PbSnSSe (Pmm2), -2.25% biaxial strain parallel to (001)
functional: PBE
strain energy per atom: 8.581 meV/atom
mean biaxial stress (tension positive): -2.112 GPa

Sn2GeSi (Pmm2)
functional: PBE
first-shell Ge bond distance (max.): 2.677 Å

BiAlO3 (R-3)
functional: PBEsol
theoretical density: 6.676 g/cm3
nearest-neighbor distance averaged over all atoms: 1.940 Å
length of lattice vector a: 5.009 Å
average distance from the Al site to its 6 nearest neighbors: 1.903 Å
measured: BiAlO3 (perovskite, R3c): density 8.201 g/cm³ (from unit-cell volume)

GeSi2 (P-3m1), -2.4% biaxial strain in the (0001) plane
functional: r²SCAN
strain energy per atom: 17.11 meV/atom
mean biaxial stress (tension positive): -5.655 GPa

Sn4S7Se (Cm), +2% uniaxial strain along [001]
functional: PBE+D3(BJ)
effective mass of electrons: 0.39 m₀

K2TaNbO6 (Amm2)
functional: PBE
calculated minimum direct energy gap: 2.268 eV

Mo4Re (C2/m), +1% biaxial strain parallel to (001)
functional: PBEsol
remark: doubtful
strain energy per atom: 3.998 meV/atom

β-TiPt
functional: PBEsol
density of states within about 0.2 eV of the Fermi energy: 1.339 states/eV per atom
mean carrier speed at the Fermi energy: 4.121 10⁵ m/s

CdCl2-type CdBr2
functional: rev-vdW-DF2
second-order elastic constant C33: 23.68 GPa
second-order elastic constant C44: 6.23 GPa
Poisson's ratio (Voigt–Reuss–Hill average): 0.292

FePtNi2 (P3m1)
functional: PBEsol
density of states within about 0.2 eV of the Fermi energy: 1.219 states/eV per atom
mean carrier speed at the Fermi energy: 2.529 10⁵ m/s
spin polarization around the Fermi energy: -69.19 %
largest local spin magnetic moment μ_spin: 2.769 μ_B

Sb3GaP4 (Cm)
functional: PBE
remark: doubtful: it includes the strain energy of another functional's geometry
formation energy per atom: 0.09 eV atom⁻¹

Zn3Cu3Si2 (Pmmm), at 8 GPa
functional: PBEsol
remark: doubtful: the k-mesh, or the interpolation on it, may be too coarse
density of states within about 0.2 eV of the Fermi energy: 0.287 states/eV per atom

Al4Se3S (P3m1)
functional: rVV10
remark: doubtful: it includes the strain energy of another functional's geometry
formation energy per atom: -0.78 eV atom⁻¹

W2S3Se (P3m1), -1.2% biaxial strain in the (0001) plane
functional: PBE+D3(BJ)
atomic volume: 17.6 Å³/atom

MgAgN (F-43m)
functional: PBE
atomic volume: 14.0 Å³/atom

Hf2WMo3N6 (P3m1), -2.25% biaxial strain parallel to (0001)
functional: r²SCAN
calculated band-gap energy: 0.00 eV

VTiSi2 (Cmmm), -1.5% uniaxial deformation along [001]
functional: MACE-MPA-0 (machine-learned potential)
strain energy per atom: 1.522 meV/atom
uniaxial stress (tension positive): -2.341 GPa

InSn (Cmme), pressurized to 1.5 GPa
functional: PBE
lowest zone-center optical phonon frequency (negative if imaginary): 19.26 cm⁻¹

InAlN2 (P3m1), +2% uniaxial deformation along [0001]
functional: PBE
mean lateral strain ε_lat: -0.455 %

Zn2SnGeO6 (R3)
functional: AM05
atomic volume: 10.6 Å³/atom

GaAl2P3 (Cc)
functional: optB88-vdW
remark: doubtful: it includes the strain energy of another functional's geometry
energy relative to the Imm2 ordering: -0.031 meV/atom

HfZrSe4 (R-3m)
functional: PBEsol
density of states within about 0.2 eV of the Fermi energy: 0.355 states/eV per atom

Ti2Sn (P6_3/mmc), -0.5% biaxial strain parallel to (0001)
functional: PBEsol
length of lattice vector a: 4.668 Å
lattice constant c: 5.576 Å
theoretical density: 6.769 g/cm3
nearest-neighbor distance averaged over all atoms: 2.726 Å
smallest first-neighbour distance of titanium: 2.695 Å
first-shell Ti bond distance (max.): 3.034 Å
measured: unstrained Ti2Sn (Ni2In type, P63/mmc): a = 4.653, c = 5.7 Å

W (Im-3m)
functional: PBE
bulk modulus K: 307 GPa
measured: bulk modulus 307 GPa